Calculated properties

formula; space group; functional; result
La₃NiAl₃Ge₂; P6̄2m; r2SCAN; "plasma energy ħω_p 2.16 eV; √⟨v_F²⟩ 3.07 ×10⁵ m/s; ρ·λ 35.1 ×10⁻¹⁶ Ω m²; ħω_p,min 2.10 eV; ħω_p (max) 2.28 eV; figure of merit ρλ along the optimal transport axis 31.2 ×10⁻¹⁶ Ω m²"
C7H7BrN2O; P-1; r²SCAN+rVV10; "single-crystal elastic constant C11 20.6 GPa; single-crystal elastic constant C12 8.1 GPa; single-crystal elastic constant C13 8.8 GPa; single-crystal elastic constant C22 36.6 GPa; single-crystal elastic constant C23 12.6 GPa; single-crystal elastic constant C33 20.2 GPa"
MgAgGa; I4mm; r2SCAN; V/N 17.7 Å^3/atom
Cs₂UBr₂Cl₄; I4/mmm; HSE06; calculated band-gap energy 3.20 eV